Ta6PtSb (Pm-3) by r²SCAN -> mean Bader charge on tantalum atoms 0.54 e, mean Bader charge on platinum atoms -2.04 e, mean Bader charge on antimony atoms -1.17 e
CuSnO(AsO4) (C2/c) by r²SCAN -> mean Bader charge on copper atoms 0.81 e, mean Bader charge on tin atoms 2.65 e, mean Bader charge on arsenic atoms 2.80 e, mean Bader charge on oxygen atoms -1.25 e
KPd2Te3 (R-3m) by r2SCAN+rVV10 -> mean Bader charge on potassium atoms 0.81 e, mean Bader charge on palladium atoms -0.21 e, mean Bader charge on tellurium atoms -0.13 e
Ba5In4Te4S7 (Imm2) by r2SCAN+rVV10 -> mean Bader charge on barium atoms 1.49 e, mean Bader charge on indium atoms 1.06 e, mean Bader charge on tellurium atoms -0.82 e, mean Bader charge on sulfur atoms -1.20 e
Cs2LiTiCl6 (Immm) by r2SCAN+U+rVV10 -> mean Bader charge on cesium atoms 0.87 e, mean Bader charge on lithium atoms 0.92 e, mean Bader charge on titanium atoms 1.94 e, mean Bader charge on chlorine atoms -0.77 e
Hf6Ni16Si7 (Fm-3m) by r²SCAN -> mean Bader charge on hafnium atoms 1.58 e, mean Bader charge on nickel atoms -0.63 e, mean Bader charge on silicon atoms 0.07 e
Ru2GaAs (P4/mmm) by r²SCAN -> mean Bader charge on ruthenium atoms -0.31 e, mean Bader charge on gallium atoms 0.55 e, mean Bader charge on arsenic atoms 0.07 e
LaCuGa (P6_3/mmc) by r²SCAN -> mean Bader charge on lanthanum atoms 1.47 e, mean Bader charge on copper atoms -0.68 e, mean Bader charge on gallium atoms -0.79 e
In2VF4 (Pbam) by r2SCAN+U -> mean Bader charge on indium atoms 0.85 e, mean Bader charge on vanadium atoms 1.62 e, mean Bader charge on fluorine atoms -0.83 e
Sc6In2N (Fm-3m) by r²SCAN -> mean Bader charge on scandium atoms 1.28 e, mean Bader charge on indium atoms -2.45 e, mean Bader charge on nitrogen atoms -2.13 e
AgBi (P21/m) by r2SCAN+rVV10 -> mean Bader charge on silver atoms -0.18 e, mean Bader charge on bismuth atoms 0.18 e
Zr2Au3 (P4/nmm) by r²SCAN -> mean Bader charge on zirconium atoms 1.47 e, mean Bader charge on gold atoms -0.95 e